DFT results

| crystal | space group | functional | result | observed |
|---|---|---|---|---|
| Cu6AlSi | Pmm2, No. 25 | SevenNet-l3i5 (machine-learned potential) | atomic volume 12 A^3/atom | - |
| wurtzite AlAs | P63mc | HSE06@PBE | theoretical smallest valence-to-conduction band gap at the same k-point 2.560 eV | AlAs (F-43m): smallest direct gap 3.01 eV (300 K) |